Calculated properties

zinc-blende InP (F-43m, no. 216), N on the P site paired with a P antisite on the In site, charge 0, atom: P with 3 P at 2.26 Å, part of the defect | r²SCAN ΔSCF (remark: such values missed their lab check, which had only other elements; one k-point can split like atoms by about 0.3 eV) | ΔBE(P 2p) vs. defect-free bulk: 1.79 eV | initial-state contribution to the P 2p core-level shift relative to the perfect crystal: 1.52 eV | screening contribution to the P 2p binding-energy shift with respect to the pristine crystal: 0.27 eV
cubic GaP, Zr on the Ga site, charge +1, atom: P with 4 Ga at 2.36 to 2.37 Å, 4.5 Å from the defect | PBEsol ΔSCF on r²SCAN geometries (remark: such values missed their lab check, which had only other elements; one k-point can split like atoms by about 0.3 eV) | ΔBE(P 2p) vs. defect-free bulk: 0.26 eV
α-quartz GeO2 (P3_121, no. 152), P on the Ge site paired with Y on the Ge site, charge 0, atom: P with 4 O at 1.49 to 1.57 Å, part of the defect | r²SCAN ΔSCF (remark: such values missed their lab check, which had only other elements) | P 2p BE shift referenced to the phosphorus-on-germanium defect with charge +1: -1.14 eV | initial-state P 2p binding-energy shift with respect to the P_Ge defect with charge +1: -1.19 eV | final-state relaxation contribution to the P 2p BE shift (reference: P on the Ge sublattice at charge +1): 0.05 eV
sphalerite-type CdTe, P on the Te site paired with a Te vacancy, charge +1, atom: P with 4 Cd at 2.46 to 2.54 Å, part of the defect | r²SCAN ΔSCF (remark: such values missed their lab check, which had only other elements) | P 2p BE shift referenced to the phosphorus-on-tellurium defect with charge -1: 0.59 eV | initial-state P 2p binding-energy shift with respect to the P_Te defect with charge -1: 0.58 eV | final-state relaxation contribution to the P 2p BE shift (reference: P on the Te sublattice at charge -1): 0.01 eV